DFT results

When Ir on Mo's site in 3R-MoS2 [R3m] is calculated with HSE06, the nearest-neighbor Ir-S distance (charge state -2) is 2.28 angstrom and the iridium displacement from the lattice site in the -2 charge state is 0.68 angstrom.